## SnZnO2 [P4mm]
LDA (VWN) results
remark: doubtful
directionally averaged hole effective mass (harmonic mean): 1.046 mₑ

## tetragonal HgInAlTe$_4$ [I$\bar{4}$]
DFT (PBEsol) results
directionally averaged hole effective mass (harmonic mean): 0.193 mₑ

## monoclinic MnZnSSe [Cm]
DFT (PBEsol) results
remark: doubtful
directionally averaged hole effective mass (harmonic mean): 0.525 mₑ

## tetragonal ordered Zr$_{0.25}$Ti$_{0.75}$O$_2$ [P$\bar{4}$m2]
DFT (r2SCAN) results
remark: doubtful
directionally averaged hole effective mass (harmonic mean): 2.232 mₑ

## trigonal ordered W$_{0.25}$Mo$_{0.75}$SSe [P3m1], (0001) in-plane biaxial strain of -2%
PBE+D3(BJ) results
directionally averaged hole effective mass (harmonic mean): 1.152 mₑ
strain energy: 12.64 meV atom⁻¹
mean in-plane normal stress in the tension-positive convention: -5.497 GPa

## Ge4P2BrCl, sheet
DFT (LDA) results
remark: doubtful
directionally averaged hole effective mass (harmonic mean): 0.724 mₑ

## CdS [P63mc]
DFT (PBEsol) results
directionally averaged hole effective mass (harmonic mean): 0.302 mₑ
expt.: CdS (wurtzite, zincblende): hole mass 0.8 m_e (300 K)

## triclinic Sr$_2$CrN$_3$ [P$\bar{1}$], at 12 gigapascals
DFT (PBEsol) results
remark: doubtful
directionally averaged hole effective mass (harmonic mean): 2.302 mₑ

## Sb2S3 [C2/m]
rev-vdW-DF2 results
directionally averaged hole effective mass (harmonic mean): 1.655 mₑ

## Zn5S4Se [R3m], -1.5% uniaxial strain along [11-20]
PBE+D3(BJ) results
directionally averaged hole effective mass (harmonic mean): 0.415 mₑ

## brownmillerite-type Sr$_2$In$_2$O$_5$, uniaxial strain ∥ [100]: +1.6%, transverse dimensions constant
DFT (PBE) results
remark: doubtful
directionally averaged hole effective mass (harmonic mean): 0.784 mₑ

## tetragonal SrSnBr$_4$ [P4/nmm], at 4 gigapascals
DFT (LDA) results
directionally averaged hole effective mass (harmonic mean): 0.795 mₑ

## MgTiS3 [P4mm]
vdW-DF-C09 results
remark: doubtful
directionally averaged hole effective mass (harmonic mean): 0.722 mₑ

## AlIn2GaO6 [R3]
DFT (PBEsol) results
directionally averaged hole effective mass (harmonic mean): 1.654 mₑ

## orthorhombic InB$_2$N$_3$ [Cmc2$_1$]
DFT (PBEsol) results
remark: doubtful
directionally averaged hole effective mass (harmonic mean): 1.363 mₑ

## orthorhombic MgZnHgTe$_3$ [Imm2], (001) plane strained biaxially by +2%, remaining dimensions unchanged
DFT (PBEsol) results
directionally averaged hole effective mass (harmonic mean): 0.178 mₑ
strain energy: 6.570 meV atom⁻¹
mean in-plane normal stress in the tension-positive convention: 1.674 GPa

## monoclinic ordered Sn$_{0.5}$Si$_{0.5}$O$_2$ [C2], +1% [001] uniaxial strain
DFT (PBE) results
remark: doubtful
directionally averaged hole effective mass (harmonic mean): 5.958 mₑ

## rhombohedral YInGa$_2$O$_6$ [R3]
DFT (r2SCAN) results
directionally averaged hole effective mass (harmonic mean): 1.884 mₑ

## Rb2NaSbCl6 [Fm-3m]
rSCAN results
directionally averaged hole effective mass (harmonic mean): 2.191 mₑ

## monoclinic ordered ZnS$_{0.75}$Se$_{0.25}$ [Pm]
DFT (r2SCAN) results
directionally averaged hole effective mass (harmonic mean): 0.451 mₑ

## orthorhombic TiGe$_3$O$_8$ [Immm], using the TiSi$_3$O$_8$ cell parameters
DFT (PBEsol) results
directionally averaged hole effective mass (harmonic mean): 1.313 mₑ

## Mg$_2$GeSe$_6$S, two-dimensional (2D) nanosheet
vdW-DF results
directionally averaged hole effective mass (harmonic mean): 0.654 mₑ

## rhombohedral GaB$_2$N$_3$ [R32]
rVV10 results
remark: doubtful
directionally averaged hole effective mass (harmonic mean): 0.886 mₑ

## monoclinic InAl$_5$P$_3$As$_3$ [Cm]
DFT (r2SCAN) results
directionally averaged hole effective mass (harmonic mean): 0.294 mₑ